Computed values

Ba3InTc2O9 in P63/mmc
functional: r²SCAN
number of electrons in occupied 4d states per Tc atom: 4.7
DOS-weighted average of E − E_F over occupied Tc 4d states: -4.09 eV
number of electrons in occupied 2p states per O atom: 5.0
DOS-weighted average of E − E_F over occupied O 2p states: -3.49 eV

CuTiHf2 in P4/mmm
functional: r²SCAN
remark: metallic, and in good metals electrons carry most of the heat
B/G: 2.37
longitudinal wave speed c_L: 4.21 km/s
shear-wave speed c_s: 2.19 km/s
average sound velocity: 2.45 km/s
Debye characteristic temperature: 277 K
minimum lattice thermal conductivity: 0.69 W/(m·K)

RhNi2Se6 in C2/m
functional: r2SCAN+rVV10
real permittivity ε′ at 633 nm: -6.5
imaginary relative permittivity (2nk) at 633 nm: 21

CaCoGe3 in I4mm
functional: r²SCAN
PDOS(E_F) of calcium 3d orbitals per eV per atom of Ca: 0.17
PDOS(E_F) of cobalt 3d orbitals per eV per atom of Co: 0.71
PDOS(E_F) of germanium 4s orbitals per eV per atom of Ge: 0.048
PDOS(E_F) of germanium 4p orbitals per eV per atom of Ge: 0.23

C12H16B2CaO6 in P-1
functional: HSE06
calculated VBM–CBM gap: 5.2 eV

Mo2V6Nb in C2/m
functional: r²SCAN
Drude plasma frequency: 5.10 eV
rms band velocity at the Fermi level: 3.44 ×10⁵ m/s
ρ·λ: 7.12 ×10⁻¹⁶ Ω m²
ħω_p,min: 4.17 eV
highest plasma frequency ω_p in any direction: 6.39 eV
product of bulk resistivity and mean free path (ρ_0λ) along the optimal axis: 4.52 ×10⁻¹⁶ Ω m²

Ga3AuMg in P21/m
functional: r²SCAN
lightness in the CIE L*a*b* color space: 90
colour parameter a*: 0.00
b* coordinate in CIELAB colour space: -1
CIELAB chroma: 1

PbAgOBr in P4/nmm
functional: r2SCAN+rVV10
abs(C_Q) for O: 0.637 MHz
highest-frequency O NQR line: 0.191 MHz
electric field gradient (EFG) V_zz at bromine nuclei: -3.88 ×10²¹ V/m²
EFG asymmetry parameter η at the Br site: 0.00
abs(C_Q) for Br: 29.0 MHz
highest-frequency Br NQR line: 14.5 MHz

La2Pd3Ga9 in C2/c
functional: r²SCAN
minimum Pd–Ga interatomic distance: 2.63 angstrom
minimum La–Ga interatomic distance: 3.11 angstrom

In2Y6O in Fm-3m
functional: r²SCAN
g(E_F): 0.69 per eV per atom

AgBa2As in R-3m
functional: r2SCAN+rVV10
elastic stiffness C11: 45.3 GPa
elastic stiffness C12: 14.1 GPa
elastic stiffness C13: 17.7 GPa
elastic stiffness C33: 26.9 GPa
elastic stiffness C44: 17.1 GPa
elastic stiffness C14: 7.3 GPa

Sn4Ag2Sr3 in C2/m
functional: r²SCAN
average volume of strontium atoms by Bader partitioning: 21.1 Å³
average volume of silver atoms by Bader partitioning: 26.0 Å³
average volume of tin atoms by Bader partitioning: 36.8 Å³